According to LDA, a sheet of Mg2BrI3 (space group Pm) (3 layers) has an E_vac − E_VBM of 6.52 eV.
According to PET-OMat-S+D3(BJ) (machine-learned potential), the V_Se× defect (site 5 of 5) in In₈S₂Se₅Te (space group P3m1) (48-atom host supercell, chemical potentials taken from the elemental phases) has a formation enthalpy of 2.23 eV.
According to PET-OMat-S (machine-learned potential), Ta2MoCrN4 (space group P-6m2) has a compression modulus of 299 GPa.
At the SG4 level, a (010) film of Nb3Ru (about 9 Å thick ({110} on the underlying cubic axes), with Mo for the outermost Nb) shows a workfunction of 4.49 eV.
According to SevenNet-0 (machine-learned potential), YCo2P2 (space group P4/nmm) has a volume of 14.0 Å³ per atom.
According to HSE06, a BeHSbSr(112̄0) slab (space group P3m1) (4.2 Å thick film) has a theoretical E_g (direct) of 2.304 eV.
According to PBEsol, Pb6Sn2Te3SSe4 (space group Cm) has a formation energy from the elements of -0.44 eV atom⁻¹.
At the HSE06 level, the As_Nb defect in ferroelectric LiNbO₃ (sublattice concentration 1/8) shows a substitutional energy of 6.18 eV.
According to PET-MAD-S 1.6 (machine-learned potential), Hg₂SiTe₄ (space group I4̄2m) (remark: without LO-TO splitting) has a highest optical phonon frequency at Γ of 344 cm-1.
At the HSE06 level, an Au₄GeMg₅(1 1 0) slab (space group P4/mmm) (9.2 Å thick film) shows a theoretical band gap of 0.00 eV.
According to HSE06, the Ga_Hf defect in rock-salt CHf (sublattice concentration 1/16) has a substitutional energy of 6.15 eV.
According to HSE06, a (10-11) film of Mg8Ag6Sn (about 13 Å thick (on the ordered crystal's own axes), with Pd for the outermost Ag) has a workfunction of 3.90 eV.
According to M11, Nb substituting for Mo in W2MoSe2Te4 (space group P-6m2) (1 in 4) has a theoretical occupied-unoccupied gap of 0.000 eV.
At the DSH level, a neutral Se vacancy (site 6 of 6) in Cd5ZnSe6 (space group P3m1) (36-atom cell) shows a theoretical maximum gap around the Fermi energy of 1.551 eV and a theoretical occupied-unoccupied gap of 1.551 eV.
According to HSE06, a CrKLiO₄(1 0 0) slab (space group I4̄) (5.5 Å thick film) has an electron affinity χ of 2.03 eV.
According to r2SCAN, Ga₄GeO₁₀Si (space group P1̄) has a lattice parameter a of 4.850 angstrom, a b of 5.470 angstrom and a length of lattice vector c of 6.795 angstrom.